Calculated properties

AlB2-type gadolinium diboride / r²SCAN / largest atomic moment: 7.09 μB / magnetisation: 2.31 T / size of the spin polarisation at Fermi level: 37 % / lead of parallel spins over the best other order: 17 meV per magnetic atom
KCr2O4 [P21/m, No. 11] / r2SCAN+U (remark: the magnetic order is undecided) / largest atomic moment: 2.15 μB / magnetisation: 0.63 T / size of the spin polarisation at Fermi level: 100 % / lead of parallel spins over the best other order: 0.2 meV per magnetic atom
CaFe2O4-type BaGd2O4 / r²SCAN / largest atomic moment: 6.85 μB / magnetisation: 0.00 T / lead of parallel spins over the best other order: -3 meV per magnetic atom
BaCa7Mn15BeP16 [P3m1, No. 156] / r²SCAN / largest atomic moment: 3.92 μB / magnetisation: 0.00 T / lead of parallel spins over the best other order: -382 meV per magnetic atom